Computed values

Calculations on a surface Co atom (bonded to 9 Co, and to Br and Hf of the adsorbate; 0.1 Å above the adsorbate-free surface's top heavy atom; one of 2 alike) beside intact adsorbed HfBr4 on clean (0001) surface of cobalt (at a coverage of 1.19/nm²) with r2SCAN on r2SCAN+rVV10 geometries yield a Bader charge on Co in the ground state of 0.07 e, a Bader charge on core-ionised Co, counting the hole's positive charge of -0.03 e, a ground-state spin moment localized on Co of 1.84 Bohr magnetons and a spin moment on the cobalt atom in the core-hole final state of 0.52 Bohr magnetons.